Calculated properties

We ran r²SCAN on NbO8Zr3 (space group I-42m) and found that its net moment is 0.00 μB/atom.
When Ac2CoO6Sc (space group R-3) (NSP calculation) is calculated with r2SCAN+U, the volume is 12.5 Å³/atom.
When Li2CrCl2F2 (space group Fdd2) is calculated with r2SCAN+U, the largest atomic moment is 3.04 μB, the magnetisation is 0.00 T and the lead of parallel spins over the best other order is -3.5 meV per magnetic atom.
We ran GGA-PBE on B6Cr2Gd (space group Immm) and found that its shear modulus is 182 GPa and its Young's modulus is 432 GPa.